First-principles data

Formula & Case & Functional & Shortest W-C distance (center to ligand) [Å] & Longest W-C distance (center to ligand) [Å] & Smallest C-W-C angle [degrees] & Largest C-W-C angle [degrees] \\
\hline
gaseous W(CO)4(CNMe) & name: tetracarbonyl(methyl isocyanide)tungsten & ωB97X-D3(BJ) & 1.936 & 2.137 & 88 & 177 \\